First-principles data

amorphous InGaZnO4 (cooled at 3 K/ps), In atom (bonded to 5 O; 3.67 Å from the defect) at interstitial H (charge +1; as a hydroxyl; nearest metals Zn at 2.4 Å, Zn at 2.5 Å, In at 2.6 Å, In at 2.8 Å and Ga at 3.3 Å); LAK on r2SCAN geometries (remark: such values missed their lab check, which had only other elements; a learned potential made the glass); quadrupole coupling constant C_Q of ¹¹⁵In 214 MHz